Calculated properties

According to HSE06, the V_Al–Hf_Al complex in theta-Al2O3 (charge 0, spin 1, on the Al site with 4 O at a mean 1.77 Å and the Al site with 4 O at a mean 1.77 Å, about Cs symmetry, nucleus: O with 3 Al at 1.77 to 1.89 Å, 2.49 Å from the atom with the most spin, mean of 2 alike) (remark: the ground state is unsure) has a ¹⁷O isotropic hyperfine coupling constant of -12.6 MHz, an A_dip(¹⁷O) (A∥ = A_iso + 2A_dip) of -8.54 MHz, an eQV_zz/h at the ¹⁷O nucleus of 1.91 MHz, an asymmetry parameter η of 0.57, a Voronoi atomic spin population ρ of 0.095 electrons and a s-projected spin magnetization within the atom's PAW sphere of 0.004 electrons.

At the HSE06 level, the Cu_i–Al_Hf complex in baddeleyite-type HfO2 (charge +1, spin 1/2, about C1 symmetry, nucleus: O with 1 Cu at 1.95 Å and 3 Hf at 2.14 to 2.23 Å, 1.95 Å from the atom with the most spin) shows a ¹⁷O isotropic hyperfine coupling constant of -38.7 MHz, an A_dip(¹⁷O) (A∥ = A_iso + 2A_dip) of -15.0 MHz, an eQV_zz/h at the ¹⁷O nucleus of -3.11 MHz, an asymmetry parameter η of 0.81, a Voronoi atomic spin population ρ of 0.082 electrons and a s-projected spin magnetization within the atom's PAW sphere of 0.005 electrons.

According to HSE06, substitutional vanadium on the Zr site in baddeleyite (ZrO2) (charge +2, spin 1/2, about C1 symmetry, nucleus: O with 3 Zr at 2.15 to 2.22 Å and 1 O at 2.42 Å, with the most spin) (remark: a lower, rearranged state exists) has a ¹⁷O isotropic hyperfine coupling constant of -49.9 MHz, an A_dip(¹⁷O) (A∥ = A_iso + 2A_dip) of -119 MHz, an eQV_zz/h at the ¹⁷O nucleus of -12.7 MHz, an asymmetry parameter η of 0.03, a Voronoi atomic spin population ρ of 0.773 electrons and a s-projected spin magnetization within the atom's PAW sphere of 0.012 electrons.

At the DD-PBE0 on HSE06 geometries level, the Ta_Hf–Sr_Hf complex in ordered Hf0.5Zr0.5O2 (Pc, No. 7) (polar orthorhombic phase, Hf and Zr in alternate (001) planes, charge -2, spin 1/2, about C1 symmetry, nucleus: O with 1 Ta at 2.13 Å, 2 Zr at 2.17 to 2.20 Å and 1 Hf at 2.24 Å, 2.13 Å from the atom with the most spin) shows a ¹⁷O isotropic hyperfine coupling constant of 0.84 MHz, an A_dip(¹⁷O) (A∥ = A_iso + 2A_dip) of -3.79 MHz, an eQV_zz/h at the ¹⁷O nucleus of 0.91 MHz and a Voronoi atomic spin population ρ of 0.042 electrons.